Simulation summary

| Formula | Symmetry | Case | Method | Remark | Relaxation volume (charge +1, Fermi level at the valence band top) [Å³] | Relaxation volume (charge +1, Fermi level at the conduction band bottom) [Å³] |
|---|---|---|---|---|---|---|
| monoclinic HfO2 | P21/c | Sn on Hf's site next to Sn on Hf's site, in its lowest form at each charge | HSE06 | not checked against measurements | 1.5 | 1.5 |